formula & symmetry & system & theory & remark & result \\
\hline
MoO$_{6}$Zn$_{3}$ & R3 & +1% biaxial strain parallel to (0001) & PBEsol & - & static dielectric constant ε$_{0}$ 29 \\
CaPPt & I4$_{1}$md & - & PBEsol & - & volume 19 Å^3/atom \\
Mo2SSeTe2 & R3m & +2.4% biaxial strain in the (0001) plane & r2SCAN+rVV10 & doubtful: two programs disagree under rVV10 & total energy per atom referenced to zero strain 14.87 meV/atom \\
C$_{6}$Hf$_{3}$NbTa$_{2}$ & P$\bar{3}$m1 & - & r2SCAN & - & ΔH$_{f}$ -1.0 eV/atom \\